Computed values

## clean Cu(100) single-crystal surface, ordered monolayer of the thiol C11H24OS (R-SH → RS* + ½ H2, R = 11-hydroxyundecyl)
optB88-vdW on rev-vdW-DF2 geometries results
remark: this kind of calculation missed its lab check; without the metal adatoms that real thiolates bind
packing density with the lowest energy per molecule among 3.94, 4.51 and 5.26: 3.94 molecules/nm²

## clean (-111) surface of monoclinic HfO2, ordered monolayer of the phosphonic acid C11H25O4P (R-PO(OH)2 → RPO3H* + H*, R = 11-hydroxyundecyl, H* on a surface anion)
r2SCAN+rVV10 on rev-vdW-DF2 geometries results
remark: this kind of calculation missed its lab check; at one density or more, a proton has passed between the heads, so the equation gives their average form; at one density or more, protons moved, so the layer isn't quite the equation's product
more stable of the coverages 2.29 and 4.58 by energy per molecule: 2.29 molecules/nm²